First-principles data

LDA predicts that the hexagonal 4H polymorph of SrCeO3 (at equilibrium lattice parameters) (remark: not checked against measurements; the 4H hexagonal cell is probably only metastable; the 4H hexagonal cell's phonons weren't tested) has an excess energy over the perovskite form of 549.3 meV per formula unit.